rev-vdW-DF2//r2SCAN+rVV10 gives the reaction Mo(NtBu)2(NMe2)2 → Mo(NtBu)(NMe2)2* + NtBu* (Mo(NtBu)2(NMe2)2 = bis(tert-butylimido)bis(dimethylamido)molybdenum) at a full inhibitor layer of butanethiol (bound by BuSH → C4H9S* + ½ H2; 5.9 per nm²) on bare Mo(110) (1.54 nm² cell) (remark: not checked against measurements; a surface atom is drawn up, over an unknown barrier; the top may be a constrained point on the way into the layer) a transition-state energy (relative to the separated reactants) of 8.40 eV and a shift of the transition-state energy by the inhibitor (inhibited less uninhibited surface, each at its best site) of 12.60 eV.

HISS gives a phosphorus-on-oxygen substitution in monoclinic hafnium(IV) oxide (space group P2_1/c, No. 14) (on the O site with 3 Hf neighbours at a mean 2.08 Å, net spin 0 μB at charge +3 and 1 μB at charge +2, in a metastable form at charge +3) (remark: it has rearranged away from the named sites; one charge is never the lowest (negative U); one vibration describes it poorly; other motions may carry the capture; the host also self-traps holes; such barriers missed their lab check, and real ones can be far lower) a Marcus capture barrier (hole capture at charge +2) of 0.37 eV.

r2SCAN+rVV10 gives perovskite-type BaZrO3 ((111) film at 0% biaxial strain, space group C2/m) (remark: not checked against measurements; its symmetry isn't settled) a mean bond length of Ba of 2.960 Å, a shortest bond of Ba of 2.889 Å, an effective coordination number of Ba of 11.9, a largest displacement of Ba from its ideal site of 0.00 Å, a mean bond length of Zr of 2.098 Å and a shortest bond of Zr of 2.098 Å.

r2SCAN ΔSCF on r2SCAN+rVV10 geometries predicts that a C atom (bonded to 2 O, and to N of the surface) of intact adsorbed CO2 on bare TiN(100) (coverage 0.86 per nm²) (remark: its lab check passed, but had no case like this) has a core-level C 1s binding energy (from the Fermi level, calibrated to one measured line) of 288.12 eV.

HSE06 predicts that a phosphorus vacancy in zinc blende indium monophosphide (charge +2, spin 1/2, about C3v symmetry, nucleus: In with 4 P at 2.55 to 2.59 Å, 3.99 Å from the atom with the most spin, mean of 3 alike) (remark: this charge is never the stable one) has a net spin on the atom (in its Voronoi cell) of 0.004 electrons, a net s spin on the atom (in its PAW sphere) of 0.001 electrons, a net p spin on the atom (in its PAW sphere) of 0.003 electrons and a net d spin on the atom (in its PAW sphere) of 0.002 electrons.

HSE06 on r2SCAN geometries gives a Zn atom (bonded to 4 O at 1.91 to 2.06 Å) in amorphous InGaZnO4 (cooled at 270 K/ps) (defect-free, quenched sample 8) (remark: such values missed their lab check; a learned potential made the glass) a quadrupole coupling C_Q of ⁶⁷Zn of -23.9 MHz.

PBEsol + Boltzmann transport with a constant mean free path gives Y2Mo3Si4 (space group P21/c) (r2SCAN structure, axes c < a < b) (remark: the same calculation in r2SCAN missed its lab check) an ordinary weak-field Hall coefficient at 295 K (negative if electron-like) (averaged over directions) of -12.2 ×10⁻¹⁰ m³/C.

PBEsol on rescaled r2SCAN geometries (VASP) gives indium replacing silicon at the intrinsic stacking fault on the (111) plane in elemental silicon (Si) (space group Fd-3m, No. 227) (charge -1, relative to its site in the bulk) (remark: not checked against measurements) a site energy (0.4 Å from the fault's middle, in hexagonal stacking) of -0.100 eV and a site energy (2.8 Å from the fault's middle, in hexagonal stacking) of -0.067 eV.

rev-vdW-DF2 gives Cl* on Si-precovered, Co/Si-terminated CoSi(100) (15.4 Si*/nm²) (1.17 nm² cell) (remark: this method missed its lab check on clean surfaces; the surface itself rearranges; the layer rearranges into a higher form than its reference, and a lower one may exist) an adsorption energy (negative if bound) of -3.65 eV and a change in adsorption energy from the clean surface (positive if weaker) of -0.20 eV.

HSE06 at r2SCAN's lattice gives the complex formed by a carbon-on-silicon substitution and a germanium-on-silicon substitution in beta-trisilicon tetranitride (space group P6_3/m, No. 176) (charge -2, C1 symmetry, local vibrational mode: the 2nd highest of 2 found about its light atoms, mostly of atoms other than the defect's C, in a phonon gap) (remark: its lab check passed, but had no case like this; further local modes may be missing; may lie within the host's longitudinal optical band) a harmonic wavenumber of 766 cm-1.

r²SCAN gives Cl on O's site next to Cl on O's site in α-Al2O3 (space group R-3c) (charge 0) (remark: leaves out electrons in basins with no nucleus) a Bader charge of Al (one atom 2.7 Å from the defect's centre) of 2.49 e, a Bader charge of Al (one atom 3.0 Å from the defect's centre) of 2.49 e, a Bader charge of Al (one atom 3.3 Å from the defect's centre) of 2.49 e, a Bader charge of Al (one atom 3.6 Å from the defect's centre) of 2.49 e, a Bader charge of O (mean over 2 atoms 3.9 Å from the defect's centre) of -1.71 e and a Bader charge of Al (one atom 4.0 Å from the defect's centre) of 2.33 e.

ωB97M-V without VV10//ωB97X-D3(BJ) predicts that gaseous WF6(NMe3) (name: hexafluoro(trimethylamine)tungsten) has a dipole moment of 5.83 D.